We ran AM05 on RuNiP in No. 189 (remark: doubtful: it includes the strain energy of another functional's geometry) and found that its formation energy is -0.58 eV per atom.

We ran DFT-PBEsol on Be3Cd3SeTe5 in P3m1 and found that its formation energy is -0.29 eV per atom.

Experiment gives unstrained ZnP2 (tetragonal, P41212) a = 5.07, c = 18.65 Å and a density of 3.51 g/cm³. When α-ZnP2 in P43212 (-1.5% uniaxial strain along [001]) is calculated with DFT-r2SCAN, the lattice constant a is 5.080 Å, the lattice constant c is 18.16 Å, the density is 3.610 g/cm³, the mean distance to the nearest neighbour is 2.225 Å, the shortest distance from Zn to its first shell of neighbours is 2.335 Å and the longest distance from Zn to its first shell of neighbours is 2.391 Å.

When Ni4Al in I4/m is calculated with DFT-HSE06, the computed band gap is 0.00 eV.

When Sc3AlO in Pm-3m is calculated with r²SCAN-L, the density of states within about 0.2 eV of the Fermi level is 0.685 states/eV per atom.

When GaSbSeTe$_{2}$ in No. 12 is calculated with optB88-vdW (remark: doubtful: it includes the strain energy of another functional's geometry), the formation energy is -0.22 eV per atom.

We ran PET-OMat-S (machine-learned potential) on Zr$_{2}$InN in No. 194 (-1.5% biaxial strain parallel to (0001)) and found that its volume is 17.4 Å³ per atom.

We ran DFT-r2SCAN on BaCu$_{3}$O$_{4}$ in No. 65 (uniaxially strained by +3% along [001]) and found that its mean transverse strain is -0.244 %.

We ran PBEsol+DMFT on 3R-molybdenum disulfide and found that its largest lasting moment of a d shell in the paramagnet is 0.064 μB and its largest instantaneous moment of a d shell is 1.727 μB.

When AlRuGa in No. 47 is calculated with PBEsol+DMFT, the largest lasting moment of a d shell in the paramagnet is 0.050 μB, the largest instantaneous moment of a d shell is 1.398 μB and the mass enhancement of the quasiparticles is 1.085.

We ran PET-MAD-S 1.6 (machine-learned potential) on Li$_{2}$HgSiSe$_{2}$Te$_{2}$ in No. 42 ([010], [100] shear strain component = +1.2%) and found that its energy relative to the unstrained cell is 0.095 meV/atom and its shear stress is 0.102 GPa.

When PbCdSnS$_{3}$ in No. 156 is calculated with DFT-r2SCAN, the formation energy is -0.58 eV per atom.

When gallium arsenide (GaAs) in No. 129 is calculated with r²SCAN+rVV10 (remark: doubtful: it relaxed to a cell whose proportions differ from the given one's by over 8%), the lowest optical phonon at the zone centre (negative if imaginary) is 58.88 cm⁻¹.

We ran DFT-PBEsol on MoRu$_{4}$Co in No. 146 (-0.8% biaxial strain parallel to (0001)) and found that its lowest optical phonon at the zone centre (negative if imaginary) is 154.3 cm⁻¹.

We ran DFT-PBEsol on CuLa2N2 in I4/mmm and found that its formation energy is -1.09 eV per atom.

We ran DFT-r2SCAN on BaAu2P4 in Fddd (remark: without LO-TO splitting) and found that its highest zone-center phonon frequency is 455 cm⁻¹.